Computed values

At the ωB97M-V//r²SCAN+rVV10 level, SiHMe3 adsorbed on Ge(100)-(2×1), with one OH and one H on each dimer, and every OH on the same side of the row (adsorbed as the whole molecule, 0.78 per square nanometre) (remark: not checked against measurements; at best metastable, as a reacted form is lower in r2SCAN+rVV10) shows an energy of adsorption, negative when adsorption is favorable of -0.43 eV. At the detailed balance with unit sticking on RPBE//rev-vdW-DF2 level, atomic I adsorbed on Co/Si-terminated CoSi2(110) (remark: the same calculation in rev-vdW-DF2 missed its lab check on binding energies) shows a log10(k_d/s⁻¹) for desorption at 200 °C of -7.5, a log10(k_d/s⁻¹) for desorption at 300 °C of -3.7 and a log10(k_d/s⁻¹) for desorption at 400 °C of -1.1. According to ωB97M-V/SMD//B3LYP-D4, Ge-O bond breaking by H3PO4(aq) in SiGe modeled as a Ge(SiH3)3-OH cluster (1 M etchant, +3 explicit H2O, direct reaction, no adduct formed) (remark: this method missed its lab check) has a ΔG‡ component at 25 °C from the electronic energy in vacuum of -55.8 kJ/mol, a continuum solvation contribution to the Gibbs energy of activation at 25 °C of 44.7 kJ/mol, a ΔZPE term of the free-energy barrier ΔG‡ at 25 °C of 1.2 kJ/mol, a finite-temperature enthalpy correction to the Gibbs free energy barrier (without ZPVE) at 25 °C of -3.2 kJ/mol and a −TΔS contribution to ΔG‡ at 25 °C of 63.4 kJ/mol. According to RPBE on r²SCAN geometries, Bi migration by the vacancy mechanism in Pd2Si [P-62m] (on Pd's site, paired with a vacancy of Pd, rich limits set by the pure elements or spontaneous vacancies, ignoring other compounds) (remark: the same calculation in r2SCAN missed its lab check; diffusion in real samples may be far faster) has an activation energy for diffusion including vacancy formation in the palladium-rich limit of 2.18 eV and an activation energy for diffusion including vacancy formation in the silicon-rich limit of 1.19 eV. According to LAK on r²SCAN geometries, a Ga atom (bonded to 4 O; 3.00 Å from the defect) at an O vacancy (charge 0; the missing O was bonded to 1 In and 2 Ga; nearest metals In at 1.5 Å, Ga at 1.8 Å, Ga at 2.5 Å, Ga at 3.0 Å and Ga at 3.6 Å) in amorphous In-Ga oxide (In:Ga = 1:1) (remark: such values missed their lab check; a learned potential made the glass) has a ⁷¹Ga QCC (C_Q) of -5.9 MHz. At the ωB97M-V//ωB97X-D3(BJ) level, the gas-phase reaction Hf(CH3O)(MeCp)2(CH3) + cyclo[OSiH2OSiH2OSiH2] → Hf(OSiH2OSiH2OSiH2(cyclo[C(CH3)CHCHCHCH]))(CH3O)(MeCp)(CH3) (second reactant: a molecular model of a siloxane ring of three Si; surface modeled: silica) (remark: not checked against measurements) shows a 298 K reaction enthalpy of 41.6 kJ/mol, a reaction Gibbs energy Δ_rG at 100 °C and 1 bar of 99.2 kJ/mol, a reaction Gibbs energy Δ_rG at 200 °C and 1 bar of 116.3 kJ/mol, a reaction Gibbs energy Δ_rG at 300 °C and 1 bar of 133.5 kJ/mol and a reaction Gibbs energy Δ_rG at 400 °C and 1 bar of 150.7 kJ/mol. According to hybrid DFT (HSE06), the complex formed by substitutional Si on the In site and substitutional Zn on the In site in bixbyite indium sesquioxide [No. 206] (charge +1, spin 1/2, on the In site with 6 O at a mean 2.19 Å and the In site with 6 O at a mean 2.19 Å, about C1 symmetry, nucleus: In with 6 O at 2.12 to 2.33 Å, 2.12 Å from the atom with the most spin) (remark: a lower, rearranged state exists; the isotropic part lacks core polarization) has a smallest-magnitude principal value of the ¹¹⁵In hyperfine tensor of -137 MHz, an A(¹¹⁵In) principal value (second largest in magnitude) of -137 MHz and a largest-magnitude principal component of the indium-115 hyperfine interaction of -151 MHz. According to DD-RSH-CAM, K at an interstitial site in rhombohedral antimony tritelluride [No. 166] (remark: a lower state may be missing; this method missed its lab check) has a maximum stable charge state, q_max of 1 e and a minimum stable charge q_min of 0.00 e. According to r²SCAN on HSE06 geometries, the complex formed by substitutional Sn on the Hf site and substitutional W on the Hf site in baddeleyite-type hafnium dioxide (charge 0, spin 1, about C1 symmetry, nucleus: Sn with 7 O at 2.03 to 2.35 Å, part of the defect, 3.41 Å from the atom with the most spin) has a net unpaired spin inside the atomic Voronoi polyhedron of 0.017 electrons. According to r²SCAN on HSE06 geometries, the complex formed by a substitutional Be atom and a substitutional Ge atom in C (carbon) [No. 227] (charge -1, spin 1/2, about C3v symmetry, nucleus: C with 4 C at 1.52 to 1.56 Å, 2.67 Å from the atom with the most spin, mean of 3 alike) (remark: in a test radical the isotropic part was over 25% off the all-electron value) has a carbon-13 contact hyperfine coupling of 10.5 MHz and an axial component b of the carbon-13 hyperfine tensor (A∥ = a + 2b) of 1.93 MHz. According to RPBE//r²SCAN+rVV10, the etch step (*O)2Si(OH)2 + H2O(g) → (*O)Si(OH)3 + *OH (H2O breaking the Si-O back bond, with a neighbouring group of the surface as the proton's relay; once the site has reacted with 1 H2O) on α-quartz SiO2(10-10) surface with 7.6 vicinal Si-OH groups per nm² (supercell cross-section 1.31 nm²) (remark: not checked against measurements) has an adsorption energy E_ads before reaction (negative = exothermic) of -0.32 eV, a ΔE (separated reactants → product) of 0.32 eV and a ΔE_r for the best of the sites examined (separated reactants to product) of 0.07 eV. According to DFT (r2SCAN), an O atom (bonded to 3 In and 1 Ga; 2.56 Å from the defect) at an O vacancy (charge +2; the missing O was bonded to 3 In and 1 Ga; nearest metals In at 2.2 Å, In at 2.3 Å, Ga at 2.4 Å, In at 2.5 Å and In at 3.3 Å) in a-In–Ga–Zn–O with cation ratio In:Ga:Zn = 2:1:1 (remark: such values missed their lab check; a learned potential made the glass) has a ¹⁷O QCC (C_Q) of 3.32 MHz and a quadrupole asymmetry parameter η of 0.43. According to r²SCAN + transition-state theory, interstitial H in amorphous In-Ga-Zn oxide (In:Ga:Zn = 2:2:1) (mean over samples) (remark: a learned potential made the glass; the activation energy is too high, to judge by measurements) has a base-10 logarithm of the defect diffusivity in cm²/s at 100 °C in the +1 charge state of -17.0, a base-10 logarithm of the defect diffusivity in cm²/s at 200 °C in the +1 charge state of -13.8, a base-10 logarithm of the defect diffusivity in cm²/s at 300 °C in the +1 charge state of -11.7 and a base-10 logarithm of the defect diffusivity in cm²/s at 400 °C in the +1 charge state of -10.2. At the HISS level, V_OH defect (one H inside an O vacancy) in a-In-Ga-Sn-O with In:Ga:Sn = 1:1:1 (averaged over sites, E_F = CBM, ½O2 and ½H2 references) (remark: a learned potential made the glass; not checked against measurements) shows an E_form, charge state +1 of 4.00 eV. According to DFT (r2SCAN), substitutional Y on the Rh site in RhAl (rhodium aluminide) [No. 221] has a Bader charge on Y of 1.29 e, an Y site moment, m(Y) of 0 μB, a relaxation volume of 16.5 Å3, a minimum Y-Al distance of 2.77 Å and a minimum Y-Rh distance of 2.96 Å. At the r²SCAN with HSE06 band edges level, substitutional N on the O site in Aurivillius-phase strontium bismuth tantalum oxide [No. 36] (site 8b, first coordination shell 1 × Ta, average site–Ta distance 1.89 Å) (remark: such peaks were too low in GaN; this method missed its lab check on levels) shows a luminescence band maximum for radiative capture of an electron by the defect with charge 0 of 1.14 eV. According to r²SCAN ΔSCF on r²SCAN+rVV10 geometries, a surface Al atom (bonded to 5 O, and to C of the adsorbate; 1.6 Å below the adsorbate-free surface's top heavy atom) beside reacted AlMe3 (split into C2H6Al (on Al and O) and CH3 (on Al)) on hydroxylated α-Al2O3(1-102), with 4.1 terminal OH and 4.1 bridging OH per nm² (coverage 0.82 per nm²) (remark: its lab check passed, but had no case like this; other products may be lower) has a ΔBE(Al 2p3/2) vs. the substrate peak of 0.32 eV, an Al 2p3/2 initial-state shift vs. the substrate line of 0.30 eV and a relaxation contribution to the Al 2p3/2 chemical shift with respect to the substrate peak of 0.02 eV. According to optB86b-vdW on r²SCAN geometries, substitutional Nb on the Si site in WSi2 (tungsten silicide) [No. 139] (chemical potentials bounded by the elemental phases or spontaneous vacancy formation, competing compounds not considered) (remark: not checked against measurements; may not be converged with the cell's size) has a heat of solution of bulk niobium at the W-rich limit of 2.14 eV and a heat of solution of bulk niobium at the Si-rich limit of 2.60 eV. At the DFT (r2SCAN) level, an O atom (bonded to 4 In; 3.26 Å from the defect) at interstitial H (charge -1; as H on metal; nearest metals In at 1.8 Å, Zn at 2.7 Å, In at 2.9 Å, In at 3.3 Å and Ga at 3.3 Å) in a-In–Ga–Zn–O with cation ratio In:Ga:Zn = 10:1:1 (remark: such values missed their lab check; a learned potential made the glass; the structure isn't a minimum in HSE06; usually not the lowest form at this charge) shows a ¹⁷O QCC (C_Q) of 2.30 MHz and a quadrupole asymmetry parameter η of 0.73. At the r²SCAN+rVV10 on rescaled rev-vdW-DF2 geometries level, Ir in place of one Si atom in the top plane of the Si-terminated IrSi(011) surface (axes b < a < c) (remark: the same calculation in rev-vdW-DF2 missed its lab check on pure metals) shows an energy to replace one silicon atom with iridium using the elemental solids as reservoirs of 2.77 eV. According to optB88-vdW//rev-vdW-DF2, SiH3SiHSiH3 adsorbed on Si-terminated TaSi2(10-12) precovered with 9.2 Cl per nm² (1.53 nm² cell) (remark: the same calculation in rev-vdW-DF2 missed its lab check on clean surfaces; the surface itself rearranges; the layer rearranges into a higher form than its reference, and a lower one may exist; the layer has a lower arrangement that the search missed; may include a further rebuilding of the surface; the layer is metastable) has a ΔE_f [SiH4(g)/H2(g) reference] of 0.50 eV. At the r²SCAN with half a core hole level, an O atom (of a hydroxyl; neighbours Ga at 1.93 Å (which has 5 O), Zn at 2.18 Å (5 O), Zn at 2.24 Å (5 O); H at 0.971 Å; 0.97 Å from the defect) at interstitial H (charge +1; as a hydroxyl; nearest metals Ga at 2.3 Å, Zn at 2.6 Å, Zn at 2.6 Å, Ga at 3.0 Å and Zn at 3.3 Å) in amorphous GaZnO_x (Ga/Zn = 2/1) (remark: such values missed their lab check; a learned potential made the glass) shows an O K-edge absorption onset shift relative to the same atom without the defect of 2.12 eV and an O K-edge absorption centroid shift relative to the same atom without the defect of 1.29 eV. According to hybrid DFT (HSE06), the N_Si defect near the polar-face SiO2/4H-SiC interface (SiO2 on carbon-face (000-1) 4H-SiC, site in the SiC 0.6 Å away from interface 2, with 4 nearest-neighbour C) (remark: one site in one model; one charge is only metastable; includes a wider rearrangement of the stack; its depth differs with its charge; this method missed its lab check) has a thermodynamic transition level ε(+2/+1) relative to the valence band maximum of amorphous SiO2 of 1.61 eV and a conduction band minimum of amorphous SiO2 minus the (+2/+1) charge transition level of 5.86 eV. According to PBEsol ΔSCF on r²SCAN+rVV10 geometries, a surface O atom (bonded to Ir, and to Mo of the adsorbate; 0.9 Å above the adsorbate-free surface's top heavy atom) beside reacted MoCl5 (split into Cl4Mo (on Ir and O) and Cl (on Ir)) on Ir(111), with a quarter layer of O in fcc hollows (2×2) (coverage 0.98 per nm²) (remark: its lab check passed, but had no case like this; other products may be lower) has an O 1s core-level binding energy (CLBE, Fermi-level reference, aligned to one measured peak) of 530.49 eV.